According to DFT-LDA, Tl₃Zn₃Ag₂ (R32) has an atomic volume of 19 Å³ per atom.